According to r²SCAN+rVV10 on rev-vdW-DF2 geometries, an ordered monolayer of the carboxylic acid C13H26O2 (R-COOH → RCOO* + H*, R = dodecyl, H* on a surface anion) on unpassivated (10-10) face of wurtzite ZnO (Γ = 4.47 molecules nm⁻², 3/cell) (remark: this kind of calculation missed its lab check; such changes were mostly too negative) has a work function shift relative to the uncoated surface, from the vacuum potential step in the absence of band bending of -0.50 eV.